Simulation summary

Fe₃Pt₂ intermetallic in I4/mmm by DFT-PBEsol (remark: doubtful: it relaxed to a cell whose proportions differ from the given one's by over 8%) → volume 13.1 Å³/atom